Calculated properties

DFT-PBE predicts that SnGe3O8 (Cmmm) (-3% uniaxial strain along [001]) has a lowest zone-center optical phonon frequency (negative if imaginary) of 124.7 cm⁻¹.
MACE-MPA-0+D3(BJ) (machine-learned potential) gives Ga₂Al₅As₇ (C2, No. 5) (C2-ordered, unlike-pair fraction 48%) a lowest zone-center optical phonon frequency (negative if imaginary) of 81.67 cm⁻¹.
PET-OMat-S+D3(BJ) (machine-learned potential) predicts that a 2D sheet of PbZnSe₂ (biaxial strain ε∥ = +3%) has a lowest zone-center optical phonon frequency (negative if imaginary) of 21.09 cm⁻¹.
AM05 predicts that Cd₃Zn (Pm3̄m, No. 221) has a lowest zone-center optical phonon frequency (negative if imaginary) of 67.39 cm⁻¹.